crystal; space group; functional; colour CIELAB (L*); colour CIELAB (a*); colour CIELAB (b*); colour CIELAB (C*)
Sc5Mg2Pd2Pt; P4/mbm; r²SCAN; 80; -1; 5; 5
terbium sulfide (Tb5S7); C2/m; r²SCAN; 46; 0.00; -9; 9
TlCu3S3; Pm-3n; r²SCAN; 47; -9; -15; 17
LaMg2Pt intermetallic; Cmcm; r²SCAN; 81; -1; 4; 4
TlAg2AsSe4; I222; r2SCAN+rVV10; 64; 0.00; -1; 1
DyCu4Al8 intermetallic; I4/mmm; r²SCAN; 84; 0.00; -1; 1
Sc2Rh3Au3 intermetallic; Pmmm; r²SCAN; 82; 0.00; 1; 1
W3Al4 intermetallic; I4/mmm; r²SCAN; 69; 5; -6; 8
lanthanum technetium germanide (LaTc4Ge2); Cmmm; r²SCAN; 78; 0.00; -4; 4
Sr2RhSn2 intermetallic; C2/m; r²SCAN; 73; 0.00; 3; 3
Pd6Sb2Se; P-62m; r²SCAN; 79; -4; 12; 12
magnesium palladium aluminum silicide (Mg3PdAl3Si2); P-62m; r²SCAN; 80; 8; 0.00; 8
La3YAg4; P4/mmm; r²SCAN; 74; -1; 1; 2
Pd3AuBi8 intermetallic; R-3; r2SCAN+rVV10; 86; -1; 0.00; 1
lanthanum nickel zinc phosphide (La2Ni3ZnP4); P-4m2; r²SCAN; 73; 1; 0.00; 1
Tl4SeS2; Cmcm; r2SCAN+rVV10; 64; 3; 2; 3
BaSc2Sn2O; P4/mmm; r²SCAN; 71; -3; 4; 5
Co2CuAl3; P4/mmm; r²SCAN; 73; 3; 6; 7
YPt2Al2 intermetallic; P4/nmm; r²SCAN; 81; -2; 14; 14
hafnium molybdenum silicide (Hf2Mo3Si4); P21/c; r²SCAN; 76; 2; 3; 4
AgSb2Se4; C2/m; r2SCAN+rVV10; 74; -1; -4; 5
cesium rubidium telluride (CsRb2Te2); Cmcm; r2SCAN+rVV10; 44; 1; -11; 11
EuCu2Ga3 intermetallic; P6/mmm; r²SCAN; 84; 0.00; 8; 8
hafnium zirconium indium carbide (Hf2ZrInC); P4/mmm; r²SCAN; 74; 1; -11; 11
MgZrIrPt intermetallic; F-43m; r²SCAN; 69; 7; 0.00; 7
HfIrCu4 intermetallic; F-43m; r²SCAN; 76; -2; -3; 4
LaPd3Bi3; P63/m; r2SCAN+rVV10; 75; 3; 2; 3
TiTa5Mn4; P4/mmm; r²SCAN; 80; 0.00; -1; 1
CaIn4Ga2 intermetallic; P4/nbm; r²SCAN; 86; 0.00; -3; 3
TiPd8Ge2; C2/m; r²SCAN; 83; -1; 3; 3
ScRhAl5 intermetallic; P4/mmm; r²SCAN; 78; -1; 3; 3
La3Zn2Ga3 intermetallic; Cmcm; r²SCAN; 81; -1; 1; 2